Simulation summary

copper hydroxide fluoride (P21/c); PBE0; theoretical least direct gap 5.29 eV; density 4.16 g/cm³
barium bismuth indium sulfide Ba2BiInS5 (Cmc21); HSE06; theoretical least direct gap 2.76 eV